[r²SCAN+rVV10] clean (001) face of TiSi2 in the C54 structure, C atom (in C3H9Si; bonded to 3 H and Si; one of 2 alike) of reacted SiMe3F (split into C3H9Si (on Si and Ti) and F (on Ti)), adsorbate coverage of 0.64 per nm² (remark: the thin slab distorts; the surface is metastable, as it has a lower form; other products may be lower): d_C-H = 1.09 Å, d_C-Si = 1.88 Å, height along the surface normal, measured from the adsorbate-free slab's topmost heavy atom = 3.4 Å
[optB86b-vdW] stack of MoS2, MoS2 and WS2 (bottom to top) in AbA BcB CbC stacking, stacking sequence read from the bottom up, capital letters denote anions, lattice-matched by strain (remark: not checked against measurements; this method probably binds layers somewhat too strongly): interlayer binding energy per unit area per interface = 25.27 meV/Å^2
[DFT-r2SCAN] platinum dialuminide [Fm-3m], antimony dopant on an aluminum site: Bader charge on Sb = 0.28 e, local magnetic moment on Sb = 0 μ_B, relaxation volume ΔV_rel = 8.1 Å3, d_min(Sb-Pt) = 2.64 Å, d_min(Sb-Al) = 3.01 Å
[LAK ΔSCF on r²SCAN geometries] amorphous phase of In-Ga-Zn-O with 2:1:3 cation stoichiometry, Zn atom (with a share of the trapped electrons; neighbours O at 1.94, 1.97 and 2.35 Å; nearest metal Ga at 2.39 Å; 3.24 Å from the defect) at an O vacancy holding one H (charge -1; as H on metal; the missing O was bonded to 1 In and 3 Zn; nearest metals Zn at 2.0 Å, Zn at 2.2 Å, In at 2.2 Å, Zn at 2.4 Å and Zn at 3.2 Å) (remark: not checked against measurements; a learned potential made the glass; it may ionize in a larger cell; metals trap two of the electrons, and in HSE06 such forms are almost never as stable as charge +1; without the cell's charged background, about 0.2 eV higher per unit of positive charge): Zn 2p XPS binding energy shift vs. the mean over Zn atoms in the defect-free film = -0.17 eV
[r²SCAN+rVV10] Ge(001)-(2×1):Cl, reaction SiH2(g) + Cl* → SiH2Cl* (insertion in a surface bond) at a surface Sn atom next to Ge, surface supercell of 2.56 nm² (remark: not checked against measurements; a structure isn't fully relaxed): E_ads before reaction (negative = bound) = -1.89 eV, E(product) − E(separated reactants) = -3.29 eV
[DFT-HSE06] 3C-silicon carbide, cobalt dopant on a silicon site, N↑ − N↓ equivalent to 4 μB at q = -1 and 3 μB at q = -2 (remark: the spin is unsure; such barriers missed their lab check, and real ones can be far lower): electron capture barrier Eb (classical, CCD, initial charge state q = -1) = 0.00 eV, Marcus barrier for conduction-band electron capture by the -1 charge state = 0.00 eV
[RPBE] one W adatom on W(110) with substitutional Zr at x = 0.25 in the first atomic layer (remark: the same calculation in r2SCAN+rVV10 missed its lab check on metal adatoms; the added element's arrangement is assumed): atomic adsorption energy with respect to the isolated atom (negative means binding) = -6.452 eV
[r²SCAN+rVV10] bulk crystalline ZnCl2 [Pna21], etch reaction ZnCl2(s) + PEt3(g) → ZnCl2(PEt3)(g): total reaction energy per atom removed = 0.31 eV
[PBEsol on r²SCAN geometries] ditungsten carbide [P-31m], osmium diffusion via vacancies, W-site species + V_W pair, chemical-potential range cut off by elemental precipitation or spontaneous vacancies, stability against other compounds not imposed (remark: the same calculation in r2SCAN missed its lab check; diffusion in real samples may be far faster): Q with thermal equilibrium vacancies (W-rich limit) = 4.39 eV, Q with thermal equilibrium vacancies (C-rich limit) = 4.28 eV
[DFT-r2SCAN] copper [Fm-3m], substitutional Ni-P pair (both on Cu sites), supercell of 108 sites, pair distance 4.39 Å, ideal sites 4.37 Å apart, 2 shared host neighbours: d_min(P-Cu) = 2.52 Å, off-centre shift of phosphorus relative to its lattice site = 0.01 Å
[DFT-r2SCAN] (001)-oriented monoclinic HfO2 between (001)-oriented Ti3AlC electrodes, Hf atom (bonded to 4 O at 1.96 to 2.47 Å, 1 Cl at 2.95 Å, 1 Al at 2.99 Å and 1 Ti at 3.24 Å; bonded to the added Cl; 2.6 Å into the monoclinic HfO2(001) from the electrode's outer plane) at Cl on O's site (2.2 Å into the monoclinic HfO2(001) from the electrode's outer plane) in a stack (remark: one small model of the interface; the stack's own moments are left out): Bader atomic charge QB(Hf) in the electronic ground state = 2.00 e, change in the atom's electron count on creating its core hole, for bands within about 1 eV of the Fermi level = 0.72
[rev-vdW-DF2] reaction Co(tmeda)Cl2(g) + 2/7 (CH3)2NNH2(g) → Co(s) + 6/7 tmeda(g) + 1/7 CH3N(CH3)CHCHN(CH3)CH3(g) + 4/7 HCN(g) + 2 HCl(g), tmeda: tetramethylethylenediamine (remark: this method missed its lab check, putting depositions too far uphill): reaction energy from total electronic energies = 1.61 eV, reaction Gibbs energy at 200 °C with all gaseous species at partial pressures of 1 bar = -0.27 eV, reaction Gibbs energy at 300 °C with all gaseous species at partial pressures of 1 bar = -0.59 eV, reaction Gibbs energy at 400 °C with all gaseous species at partial pressures of 1 bar = -0.91 eV
[PBEsol on HSE06 geometries] SiO2 on 4H-SiC(0001) and (000-1) (model 4), regular C-C bond with added F (charge +1; 0.2 Å into the 4H-SiC from the interface at the Si face (0001) of 4H-SiC; nearest its centre are C at 1.0 Å, C at 1.6 Å and C at 1.9 Å) in a stack (remark: atoms' shifts narrowly missed their lab check; one small model of the interface; the passivant doesn't stay bonded at the defect; a bond of the stack has broken; the named bond stays whole, and another breaks): change in initial-state Si 2p binding energy caused by the defect at one atom 4.4 Å from its centre = 0.17 eV
[ωB97M-V//ωB97X-D3(BJ)] gas-phase ligand exchange Hf(N(CH3)2)3Cp + BH3 → HfH(N(CH3)2)2Cp + BH2N(CH3)2: Eckart tunneling correction factor for the highest transition state at 100 °C = 1, Eckart tunneling correction factor for the highest transition state at 200 °C = 1, Eckart tunneling correction factor for the highest transition state at 300 °C = 1, Eckart tunneling correction factor for the highest transition state at 400 °C = 1
[r²SCAN + transition-state theory with a kT/h prefactor] Si dangling bond with mixed back-bonding (two O, one Si) near SiO2-covered Si(110), 1.4 Å into the amorphous SiO2 from interface 1, total charge 0, reaction: Si-H + HCl → Si-Cl + H2 (remark: one path at one site in one model; the products have a lower arrangement; not checked against measurements): decadic logarithm of the ZPVE-corrected rate constant of the reverse reaction in s⁻¹ at 125 °C = -7.2, decadic logarithm of the ZPVE-corrected rate constant of the reverse reaction in s⁻¹ at 400 °C = 1.3
[DFT-r2SCAN] lithium niobate [R3c], LiNbO3-type, equibiaxial tensile strain in the (11-20) plane, relaxed along the plane normal: change in volume when biaxially strained by 0.8% = 1.1 %, change in volume when biaxially strained by 2% = 2.8 %, change in volume when biaxially strained by 4% = 5.8 %, change in volume when biaxially strained by 6% = 9.0 %
[DD-PBE0 on HSE06 geometries] indium phosphide, interstitial hydrogen, charge 0, spin 1/2, about C3v symmetry, nucleus: In with 4 P at 2.54 to 2.57 Å and 1 H at 2.77 Å, 4.22 Å from the atom with the most spin, mean of 3 alike (remark: this charge is never the stable one): Voronoi spin population of the atom = 0.016 electrons
[r²SCAN with HSE06 band edges] Al7BN8 [Cm], rhenium dopant on an aluminum site, chemically ordered alloy, 4b site, 4 N neighbors, mean bond length 1.90 Å (remark: spin-orbit coupling matters here, and is left out; less sure for a partly filled d or f shell; the host's gap may be too narrow): (2+/+) thermodynamic transition level above the valence band edge = 2.51 eV, (2+/+) thermodynamic transition level below the conduction band edge = 2.58 eV, (+/0) thermodynamic transition level above the valence band edge = 3.17 eV, (+/0) thermodynamic transition level below the conduction band edge = 1.92 eV, (0/-) thermodynamic transition level above the valence band edge = 3.50 eV, (0/-) thermodynamic transition level below the conduction band edge = 1.58 eV
[DFT-r2SCAN] purple plague [Fm-3m], unsupported 0.42-nm-thick nanosheet with (110) faces, made, 2-layer slab at 300 K, current in the [1-10] direction (remark: not checked against measurements): ballistic conductance normalised to width = 3.36 G₀/nm, Sharvin conductance per unit cross section GSh/A = 0.613 ×10¹⁵ S/m², Sharvin conductance per unit area relative to the bulk value = 0.861, σ/σ_bulk in the constant relaxation time approximation with τ = τ_bulk = 0.708
[transition-state theory with Eckart tunneling on ωB97M-V//ωB97X-D3(BJ)] Rh(Me-amd)(CO)2(g) + Cl(g) → Rh(CH3NC(CH2)NCH3)(CO)2(g) + HCl(g), Me-amd: N,N'-dimethylacetamidinate (remark: not checked against measurements; overstated, as the saddle lies below the reactants; the pair may be trapped as a complex): base-10 logarithm of the limiting high-pressure rate constant k∞ in cm³ molecule⁻¹ s⁻¹ at 100 °C = -10.3, base-10 logarithm of the limiting high-pressure rate constant k∞ in cm³ molecule⁻¹ s⁻¹ at 200 °C = -10.7, base-10 logarithm of the limiting high-pressure rate constant k∞ in cm³ molecule⁻¹ s⁻¹ at 300 °C = -11.0, base-10 logarithm of the limiting high-pressure rate constant k∞ in cm³ molecule⁻¹ s⁻¹ at 400 °C = -11.1
[PBEsol on r²SCAN+rVV10 geometries] short-circuited Ni/PbZr0.5Ti0.5O3/Ni heterostructure (tetragonal P4mm film, all layers (001)-oriented), 16 cation planes thick, ending in (Zr,Ti)O2 below and PbO above, ordered alloy, fcc Ni strained to fit the film, single domain, at the bottom electrode (remark: the same calculation in r2SCAN+rVV10 missed its lab check; an interface reacted; carriers spilled into the film in r2SCAN+rVV10, so barriers and fields reflect a pinned band edge, not the interface; includes any change in the interface's bonding): electron barrier change ΔΦn upon polarization switching (away from the electrode minus toward it) = 1.49 eV
[DFT-PBEsol] H-terminated Si(100)-(2×1) (one H per dimer atom), band of the umbrella of CH3 bonded to Si (3 modes per cell) at the reacting site after the step Si-H* + SiMe3Cl → Si-SiMe3* + HCl, simulation cell of 1.2 nm² (remark: not checked against measurements; the product may have lower forms): out-of-plane IR intensity per cell = 4.4 km/mol
[RPBE] Pt3Ge2 [Cmcm] (remark: the lattice has imaginary phonons at 295 K in one or more functionals): unit cell dimension a = 3.5626 Å, unit cell dimension b = 12.3889 Å, cell parameter along the c axis = 7.6925 Å
[rev-vdW-DF2//r²SCAN+rVV10] Ta(110) bearing 3.3 terrace Br per nm², etch step *TaBr2 + *Br → TaBr3(g) (the Ta is an adatom, and takes Br from the terrace), cell area 1.23 nm² (remark: not checked against measurements; other bonds change too; the open-shell product is less sure): energy change of reaction through to fully separated products = 5.58 eV, E_des of the gaseous product = 4.78 eV, desorption energy of the gaseous product from its lowest adsorbed form found = 5.32 eV